First-principles data

At the r2SCAN level, ScAgS$_{2}$ (space group P3m1, No. 156) shows an E$_{f}$ of -1.4 eV atom⁻¹.
At the PET-MAD-S 1.6 (machine-learned potential) level, GaCd$_{2}$CuS$_{4}$ (space group I-4, No. 82) shows an E$_{f}$ of -0.8 eV atom⁻¹.
At the PBEsol level, KNO3 (space group R32) shows an E$_{f}$ of -1.1 eV atom⁻¹. Experimentally, KNO3 (niter, Pnma) has a formation enthalpy of -1.0213 eV/atom (298 K).
According to r2SCAN, Hf$_{2}$SSe$_{3}$ (space group P-1, No. 2) (remark: doubtful: it includes the strain energy of another functional's geometry) has an E$_{f}$ of -1.6 eV atom⁻¹.
At the r2SCAN level, Na$_{2}$SiTeO$_{6}$ (space group R3, No. 146) shows an E$_{f}$ of -2.0 eV atom⁻¹.
According to r²SCAN+rVV10, SnGeSe$_{3}$ (space group P2$_{1}$/c, No. 14) has an E$_{f}$ of -0.4 eV atom⁻¹.
According to r²SCAN+D3(BJ)+SOC, KPtF6 (space group R-3) has an E$_{f}$ of -2.0 eV atom⁻¹.
According to optB86b-vdW, AgAlTe2 (space group I-42d) has an E$_{f}$ of -0.3 eV atom⁻¹.
At the PBEsol level, GaSc4InN6 (space group P3m1) shows an E$_{f}$ of -1.4 eV atom⁻¹.
At the HSE06 level, AgAuSrBa (space group F-43m, No. 216) shows an E$_{f}$ of -0.4 eV atom⁻¹.
At the SevenNet-0 (machine-learned potential) level, Co$_{6}$NbHfSc$_{4}$ (space group I4/mmm, No. 139) shows an E$_{f}$ of -0.4 eV atom⁻¹.
According to HSE06, In$_{4}$P$_{2}$NSb (space group Pmm2, No. 25) has an E$_{f}$ of -0.1 eV atom⁻¹.
According to HSE06, Ga$_{3}$RhZr$_{3}$Ge$_{2}$ (space group P-62m, No. 189) (remark: doubtful: it includes the strain energy of another functional's geometry) has an E$_{f}$ of -0.7 eV atom⁻¹.
According to HSE06, ZnMg$_{3}$S$_{4}$ (space group R-3m, No. 166) (remark: doubtful: it includes the strain energy of another functional's geometry) has an E$_{f}$ of -1.3 eV atom⁻¹.
At the HSE06 level, CdHgZn3S3Te2 (space group Cm) shows an E$_{f}$ of -0.6 eV atom⁻¹.
At the PBEsol level, Ti$_{2}$NbC$_{2}$N (space group Amm2, No. 38) shows an E$_{f}$ of -0.6 eV atom⁻¹.
At the r²SCAN+rVV10 level, HgCd$_{5}$Se$_{4}$Te$_{2}$ (space group P3m1, No. 156) shows an E$_{f}$ of -0.5 eV atom⁻¹.
At the vdW-DF2 level, TaBSe (space group R-3m, No. 166) (remark: doubtful: it includes the strain energy of another functional's geometry) shows an E$_{f}$ of -0.6 eV atom⁻¹.
According to r²SCAN+SOC, Ga$_{3}$Ca$_{2}$Sr (space group P4/mmm, No. 123) has an E$_{f}$ of -0.4 eV atom⁻¹.
According to LDA, Y4Co4InGa (space group C2/m) (remark: doubtful: it includes the strain energy of another functional's geometry) has an E$_{f}$ of -0.4 eV atom⁻¹.
At the HSE06 level, NbTa$_{3}$AsP$_{3}$ (space group Cm, No. 8) shows an E$_{f}$ of -1.0 eV atom⁻¹.
At the mBEEF level, Sn$_{5}$Mg (space group P-6m2, No. 187) shows an E$_{f}$ of 0.1 eV atom⁻¹.
At the HSE06+D3(BJ) level, Sc$_{2}$Si$_{4}$O$_{11}$ (space group P-1, No. 2) shows an E$_{f}$ of -3.1 eV atom⁻¹.
According to PBEsol, Zn$_{2}$Hg$_{5}$S$_{7}$ (space group I-4m2, No. 119) has an E$_{f}$ of -0.4 eV atom⁻¹.